First-principles data

Formula; Symmetry; System; Theory; Result
trigonal TaSi5C6; P3m1, No. 156; -; PBE; DOS within ~0.4 eV of E_F 0.182 states/eV per atom
tetragonal ZrV3O8; P-4m2, No. 115; -; PBEsol; "DOS within ~0.4 eV of E_F 0.530 states/eV per atom; spin polarization ratio near the Fermi energy 92.99 %; maximum local spin moment 1.077 Bohr magnetons"
AlB3As4; C2/m; -; PBE+D3(BJ); mean first-shell distance at the As site 2.071 Å
tetragonal BiOCl; P4/nmm; at 6 GPa; PBE+D3(BJ); volumetric strain -7.549 %
cubic Na3SbS4; -; under an applied pressure of 2 GPa; PBEsol+D3(BJ); electron band mass 0.72 m0
rhombohedral HfFe3; R-3m, No. 166; -; PBEsol; E_form 0.0 eV/atom
Na2FeO4; Cmcm; -0.8% biaxial strain in the (001) plane; r2SCAN; maximum local spin moment 1.300 Bohr magnetons
MoS2; -; isolated sheet, uniaxial strain ε_xx = +2%, x ∥ shortest lattice vector; PET-OMAD-S (machine-learned potential); "energy relative to the unstrained structure 3.953 meV atom⁻¹; uniaxial stress as force per unit width (positive for tension) 2.240 N/m"